DFT results

HSE06@PBE run on Bi₂Te₃, atomically thin sheet finished: valence band maximum below the vacuum level = 5.6 eV
HSE06 run on Hf₃TiSe₈, atomically thin sheet, -0.5% uniaxial strain in its plane, at right angles to a shortest lattice vector finished: valence band maximum below the vacuum level = 5.9 eV
PBEsol run on GaSe, atomically thin sheet, +1% uniaxial strain along a shortest lattice vector finished: valence band maximum below the vacuum level = 5.9 eV
HSE06 run on HfZrSnS₆, atomically thin sheet, +1.2% biaxial strain in its plane finished: valence band maximum below the vacuum level = 7.4 eV
PBE run on GeSe, atomically thin sheet finished: valence band maximum below the vacuum level = 4.5 eV
HSE06 run on PtZrSe₄, atomically thin sheet finished: valence band maximum below the vacuum level = 5.4 eV
r2SCAN run on WSeTe, atomically thin sheet, +1.2% biaxial strain in its plane finished: valence band maximum below the vacuum level = 5.0 eV
HSE06@PBE run on CdI₂, atomically thin sheet finished: valence band maximum below the vacuum level = 6.8 eV
LDA run on ZnSnO₂, atomically thin sheet (remark: doubtful) finished: valence band maximum below the vacuum level = 5.0 eV
PBE run on W2Se3S, sheet, +1% biaxial strain in its plane finished: valence band maximum below the vacuum level = 5.3 eV
HSE06 run on W₃S₄Se₂, atomically thin sheet finished: valence band maximum below the vacuum level = 5.8 eV
HSE06@PBE run on Sb₄S₃SeTe₂, atomically thin sheet, +2.4% uniaxial strain in its plane, at right angles to a shortest lattice vector (remark: doubtful) finished: valence band maximum below the vacuum level = 5.4 eV